AuLaSe2 (Pnnm, No. 58), biaxial ε∥ = -4.5%, (010) plane by PET-OMat-S+D3(BJ) (machine-learned potential) (remark: without LO-TO splitting) -> maximum zone-center phonon frequency (no LO-TO splitting) 228 cm-1
hcp Cd (P63/mmc), -1.5% uniaxial strain along [11-20] by MACE-MPA-0 (machine-learned potential) (remark: without LO-TO splitting) -> maximum zone-center phonon frequency (no LO-TO splitting) 84 cm-1
AlSc3Si2 (Immm, No. 71) by HSE06 (remark: without LO-TO splitting) -> maximum zone-center phonon frequency (no LO-TO splitting) 378 cm-1
AlAs2Ga5P4 (P3m1, No. 156), +2% [11-20] uniaxial strain, lateral dimensions fixed by PBEsol (remark: without LO-TO splitting) -> maximum zone-center phonon frequency (no LO-TO splitting) 448 cm-1
MnP (Cmcm, No. 63) by PET-OMat-S (machine-learned potential) (remark: without LO-TO splitting) -> maximum zone-center phonon frequency (no LO-TO splitting) 462 cm-1
NbPtSe4 (P2/m, No. 10), same cell size and shape as ZrNbSe4 by r2SCAN+D3(BJ) (remark: without LO-TO splitting) -> maximum zone-center phonon frequency (no LO-TO splitting) 245 cm-1
Ag2AuMg3Pd6 (C2/m, No. 12), biaxial ε∥ = +1.6%, (001) plane by PBEsol (remark: without LO-TO splitting) -> maximum zone-center phonon frequency (no LO-TO splitting) 256 cm-1
LaS4Sc3 (Pm-3m, No. 221), (001) plane strained biaxially by +1.5%, remaining dimensions unchanged by r2SCAN (remark: without LO-TO splitting) -> maximum zone-center phonon frequency (no LO-TO splitting) 376 cm-1
RhPt5 (Cmmm) by HSE06 (remark: without LO-TO splitting) -> maximum zone-center phonon frequency (no LO-TO splitting) 202 cm-1
cubic SnTe, uniaxially strained by +3% along [110] by PBEsol (remark: doubtful: the k-mesh, or the interpolation on it, may be too coarse; without LO-TO splitting) -> maximum zone-center phonon frequency (no LO-TO splitting) 39 cm-1 [observed: unstrained SnTe (rock salt, Fm-3m): zone-centre TO phonon 3.2 meV (4 K)]
CdN2Si (R-3m, No. 166), same cell size and shape as CdCN2 by r2SCAN (remark: without LO-TO splitting) -> maximum zone-center phonon frequency (no LO-TO splitting) 1410 cm-1
AgCuHgSe4Si (I-4, No. 82) by PBEsol (remark: without LO-TO splitting) -> maximum zone-center phonon frequency (no LO-TO splitting) 391 cm-1